At the r2SCAN meta-GGA level, Ga₄V₅ (P6₃/mcm, #193) shows an incompressibility of 104 GPa.
At the r2SCAN meta-GGA level, IrRh₂Y₃ (P3̄m1, #164) shows an incompressibility of 124 GPa.
According to r2SCAN meta-GGA, SrPb(OH)2Br2 (Cm) has an incompressibility of 29 GPa.
According to r2SCAN+rVV10, Zr₂Te₄O₁₁Br₂ (P1̄, #2) has an incompressibility of 38 GPa.
At the r2SCAN+rVV10 level, C₁₈H₃₂Cl₂N₁₂O₄Zn (P1̄, #2) shows an incompressibility of 13 GPa.
At the r2SCAN meta-GGA level, Zn₂Ru₂SrC (P4/mmm, #123) shows an incompressibility of 128 GPa.
At the r2SCAN meta-GGA level, Zn₂Ni₂Sr₃P₄ (P3̄m1, #164) shows an incompressibility of 78 GPa.
According to r2SCAN meta-GGA, Ti2NbSi (Cmcm) has an incompressibility of 157 GPa.